First-principles data

formula	symmetry	system	functional	ideal work of separation (rigid, fully separated) [J m⁻²]
CoSi2	Fm-3m	cleavage through a sheet of Mn on Co sites in the (111) plane, fluorite-type structure, 2.05 Mn per nm² or 1 per 4 primitive cells of the plane, neutral cell, cut between atomic planes 1.53 Å apart, with Si outermost on both sides	r2SCAN	3.374